ZrCoC (space group P-62m), neutral C interstitial, 27-atom cell, from the pure elements by PBEsol → E_f 0.03 eV
Ge₇Si₄C (space group Cm), neutral silicon vacancy defect (VSi) (site 3 of 4), 36-atom cell, from the pure elements by r2SCAN+SOC (remark: doubtful: it includes the strain energy of another functional's geometry) → E_f 2.16 eV
Pt₂S₂SeTe (space group P3m1), neutral hydrogen interstitial (Hᵢ), 36-atom cell, from the pure elements by rVV10 → E_f 0.39 eV
NbW₃S₃Se₅ (space group Cm), neutral tungsten vacancy defect (VW) (site 1 of 3), 24-atom cell, from the pure elements by r2SCAN+D3(BJ) (remark: doubtful: the cell, or its vacuum, may be too small for this result) → E_f 5.23 eV
ScPt7 (space group Fm-3m), neutral Pt vacancy (next to 10 Pt and 2 Sc), 32-atom cell, Pt-rich by HSE06 (remark: doubtful: it includes the strain energy of another functional's geometry) → E_f 1.38 eV
Ga3B5N4As4 (space group Cm), neutral As-on-B antisite (site 1 of 5), 32-atom cell, from the pure elements by r²SCAN (remark: doubtful) → E_f 3.73 eV
In₄Ga₃AlP₈ (space group Pm), neutral gallium-on-phosphorus antisite defect (GaP) (site 6 of 8), 32-atom cell, from the pure elements by r²SCAN (remark: doubtful) → E_f 2.85 eV
Sc₅Al₃N₈ (space group P4mm), neutral oxygen interstitial (Oᵢ), 32-atom cell, from the pure elements by PBEsol → E_f -0.17 eV
Zn6S3Se2Te (space group P3m1), neutral O interstitial, 36-atom cell, from the pure elements by r²SCAN → E_f -0.02 eV
SrGd2Al2O7 (space group I4/mmm), neutral Gd vacancy, 48-atom cell, from the pure elements by SevenNet-l3i5+D3(BJ) (machine-learned potential) → E_f 11.92 eV
ZrTiAs₂Te₂ (space group Imm2), neutral tellurium-on-titanium antisite defect (TeTi), 30-atom cell, from the pure elements by r2SCAN+SOC (remark: doubtful: it includes the strain energy of another functional's geometry) → E_f 4.77 eV
NbWSi₃C₅ (space group P3m1), neutral carbon vacancy defect (VC) (site 3 of 5), 40-atom cell, from the pure elements by r2SCAN+SOC (remark: doubtful: it includes the strain energy of another functional's geometry) → E_f 3.58 eV